Calculated properties

* ZnMgO2 (space group #26), Gd on the Zn site, an ordered alloy: DFT-r2SCAN gadolinium Bader net charge at a total defect charge of +1 2.08 e